| formula | space group | theory | electron effective mass m* [m0] |
|---|---|---|---|
| cadmium phosphite | R-3, rhombohedral | r2SCAN | 0.52 |
| SrCl2·2H2O | C2/c, monoclinic | r2SCAN+rVV10 | 0.41 |
| C24H24MnN6O4 | P-1, triclinic | r2SCAN+rVV10 | 4.60 |
| Rb2PbTh2Te6 | C2/m, monoclinic | r2SCAN+rVV10 | 1.40 |